Computed values

At the rev-vdW-DF2 level, the band of the symmetric Hf-O stretch of OH bonded to two Hf (mixed with the bend of OH bonded to two Hf; one mode per cell) at the reacting site after the step OH* + MeSO3H → O3SMe* + H2O on hydroxylated (-111) face of monoclinic-phase HfO2 with singly coordinated OH at 2.3 nm⁻² and bridging OH at 2.3 nm⁻² (simulation cell of 1.3 nm²) (remark: the product may have lower forms) shows a mean length of the stretching bonds of 2.146 Å.
At the r²SCAN+rVV10 level, the band of the symmetric N-H stretch of weakly hydrogen-bonded NH2 bonded to Si (one mode per cell) at the reacting site after the step N-H* + Hf(NMe2)4 → N-Hf(NMe2)3* + HNMe2 on amorphous Si3N4 surface carrying 4.3 × 10¹⁴ NH2/cm² and 4.3 × 10¹⁴ NH/cm² (simulation cell of 1.2 nm²) (remark: one small patch, and a learned potential made the glass; the product may have lower forms) shows a mean length of the stretching bonds of 1.014 Å, a Cartesian force constant between the bond's two atoms (along the bond) of 40.7 eV/Å² and a hydrogen-bond length from H to N of 2.35 Å.
According to rev-vdW-DF2, the band of the Si-H stretch of SiH3 bonded to Si (one mode per cell) at the reacting site after the step Si2H6(g) → SiH3* + SiH3* (at two bonded surface atoms (bare Si and bare Ge)) on otherwise H-covered Si(110) (1.3 nm² cell) (remark: the product may have lower forms) has a mean length of the stretching bonds of 1.491 Å.
According to DFT (PBEsol), the band of the symmetric C-H stretch of CH3 bonded to N (2 modes per cell) at the reacting site after the step Si-H* + Hf(NEtMe)4 → Si-Hf(NEtMe)3* + HNEtMe on H-terminated Si0.5Ge0.5(100)-(2×1) (one H per dimer atom) (simulation cell of 1.2 nm²) (remark: one random arrangement of the alloy; the product may have lower forms) has a mean length of the stretching bonds of 1.114 Å.
At the r²SCAN+rVV10 level, the band of the O-H stretch of hydrogen-bonded OH bonded to Hf and Si (one mode per cell) at the reacting site after the step O-Hf(C5H5)(OH)2* + H2O → O-Hf(OH)3* + CpH (earlier: HfCp(NMe2)3 binds at O-H and loses NMe2 as HNMe2, then H2O replaces the grafted group's NMe2 with OH, releasing HNMe2 (twice)) on α-cristobalite SiO2(101) surface with 4.9 single silanol groups per nm² (simulation cell of 1.6 nm²) (remark: the product may have lower forms) shows a mean length of the stretching bonds of 0.982 Å, a Cartesian force constant between the bond's two atoms (along the bond) of 40.4 eV/Å² and a hydrogen-bond length from H to O of 1.82 Å.
At the DFT (PBEsol) level, the band of the antisymmetric Mo-O stretch of O bonded to Mo and Rh (one mode per cell) at the reacting site after the step MoO2Cl2 → MoO2Cl* + Cl* on bare Rh(111) surface (simulation cell of 1.0 nm²) (remark: the product may have lower forms) shows a mean length of the stretching bonds of 1.765 Å.
At the rev-vdW-DF2 level, the band of the Ta-Cl stretch of Cl bonded to Ta (one mode per cell) at the reacting site after the step TaCl5 → TaCl4* + Cl* on bare Ir(111) (1.0 nm² cell) (remark: the product may have lower forms) shows a mean length of the stretching bonds of 2.301 Å.
According to rev-vdW-DF2, the band of the antisymmetric N-C stretch of CH3 bonded to N (mixed with the rock of CH3 bonded to N; the higher in wavenumber of 2 such; one mode per cell) at the reacting site after the step SiMe3(NMe2) → SiMe3* + NMe2* on bare Cu(111) (0.9 nm² cell) (remark: the product may have lower forms) has a mean length of the stretching bonds of 1.469 Å.
According to r²SCAN+rVV10, the band of the C-O stretch of O bonded to C and two Mo (the lower in wavenumber of 2 such; one mode per cell) at the reacting site after the step W(CO)6 → W(CO)5* + CO* on bare Mo(110) (1.1 nm² cell) (remark: the product may have lower forms) has a mean length of the stretching bonds of 1.351 Å and a Cartesian force constant between the bond's two atoms (along the bond) of 25.1 eV/Å².
At the rev-vdW-DF2 level, the band of the antisymmetric Ru-O stretch of O bonded to three Ru (2 modes per cell) at the reacting site after the step OMe* → O* + CH3* (earlier: OMe is adsorbed alone) on bare Ru(0001) (1.0 nm² cell) (remark: the product may have lower forms) shows a mean length of the stretching bonds of 2.001 Å.
At the r²SCAN+rVV10 level, the band of the N-H stretch of NH bonded to three Ti (7 modes per cell) at the reacting site before the step N-H* + MoO2Cl2 → N-MoO2Cl* + HCl on TiN(111) with a full layer of NH in place of the next N layer (simulation cell of 0.9 nm²) (remark: an idealized termination) shows a mean length of the stretching bonds of 1.016 Å and a Cartesian force constant between the bond's two atoms (along the bond) of 41.4 eV/Å².
At the r²SCAN+rVV10 level, the band of the C-C stretch of CH2 bonded to C and Ru (mixed with the umbrella of CH3 bonded to C; scissor of CH2 bonded to C and Ru; the higher in wavenumber of 2 such; one mode per cell) at the reacting site after the step Ru(dmbd)(CO)3 → Ru(dmbd)(CO)2* + CO (dmbd = 2,3-dimethylbutadiene) on hydroxylated α-Al2O3(0001) with a bridging OH density of 15.3 nm⁻² (simulation cell of 1.4 nm²) (remark: the product may have lower forms) shows a mean length of the stretching bonds of 1.437 Å, a Cartesian force constant between the bond's two atoms (along the bond) of 27.0 eV/Å² and a share of the named motion in the band of 26 %.